First-principles data

When the reaction O-SiHCl2* + N2O → O-SiCl2(OH)* + N2 (oxidant's insertion; following O-H* + SiHCl3 → O-SiHCl2* + HCl; the grafted Si is bonded to one O of the surface) on OH-terminated α-cristobalite SiO₂(101) with 4.9 OH nm⁻² as single silanols (lateral cell size 1.63 nm²) is calculated with r2SCAN+rVV10, the highest occupied level of the slab relative to the vacuum level before the reaction is -8.08 eV, the slab LUMO energy relative to vacuum before the reaction step is -1.37 eV, the change in the slab's outward dipole per supercell on going from the initial surface to the saddle point is -0.03 e Å and the Hirshfeld charge on the reacting Si atom in the transition state is 0.39 e.